Computed values

| Compound | System | Method | Remark | Result |
|---|---|---|---|---|
| vitreous TiO$_{2}$ | reaction Ti-O + CH3OH → Ti-OCH3 + H-O of one molecule with one Ti-O bond, at one 2.08 Å bond picked for a low transition state, with the attacked Ti bonded to 5 O, and the leaving O to 2 Ti at an angle of 143° to the bond | r²SCAN+rVV10 | a learned potential made the glass | zero-point correction to the energy of the molecule beside the bond before it reacts (relative to the free gas and the empty glass) 0.13 eV |
| vitreous Nb$_{2}$O$_{5}$ | reaction Nb-O + H2S → Nb-SH + H-O of one molecule with one Nb-O bond, at one 2.01 Å bond picked as typical, with the attacked Nb bonded to 5 O, and the leaving O to 2 Nb at an angle of 141° to the bond | r²SCAN+rVV10 | a learned potential made the glass; other bonds change too | zero-point correction to the energy of the molecule beside the bond before it reacts (relative to the free gas and the empty glass) 0.11 eV |
| hydrogenated amorphous silicon carbide (SiC:H) with 42% H (modelled as Si40C44H60) | reaction Si-H + HBr → Si-Br + H2 of one molecule with one Si-H bond, at one 1.48 Å bond picked as typical, with the attacked Si bonded to 1 H and 3 C, and the leaving H to 1 Si | r²SCAN+rVV10 | the glass is a bond-switching model | zero-point correction to the energy of the molecule beside the bond before it reacts (relative to the free gas and the empty glass) 0.05 eV; zero-point correction to the transition-state energy (relative to the free gas and the empty glass) 0.05 eV; zero-point correction to the reaction energy (from the free gas and the empty glass, with the by-product removed to the gas) -0.10 eV |
| x = 1.75 composition of a-SiOₓ modeled by Si$_{40}$O$_{70}$ | reaction Si-Si + HBr → Si-Br + H-Si of one molecule with one Si-Si bond, at one 2.35 Å bond picked as typical, with the attacked Si bonded to 3 O and 1 Si, and the leaving Si to 3 O and 1 Si at angles of 106°, 109° and 117° to the bond | r²SCAN+rVV10 | the glass is a bond-switching model | zero-point correction to the energy of the molecule beside the bond before it reacts (relative to the free gas and the empty glass) 0.05 eV |
| vitreous GeS$_{2}$ | reaction Ge-S + H2 → Ge-H + H-S of one molecule with one Ge-S bond, at one 2.14 Å bond picked for a low product, with the attacked Ge bonded to 3 S, and the leaving S to 2 Ge at an angle of 104° to the bond | r²SCAN+rVV10 | a learned potential made the glass | zero-point correction to the energy of the molecule beside the bond before it reacts (relative to the free gas and the empty glass) 0.02 eV |
| vitreous HfSiO$_{4}$ | reaction Hf-O + H2S → Hf-SH + H-O of one molecule with one Hf-O bond, at one 1.97 Å bond picked for a low product, with the attacked Hf bonded to 6 O, and the leaving O to 2 Hf at an angle of 107° to the bond | r²SCAN+rVV10 | a learned potential made the glass; other bonds change too | zero-point correction to the energy of the molecule beside the bond before it reacts (relative to the free gas and the empty glass) 0.09 eV |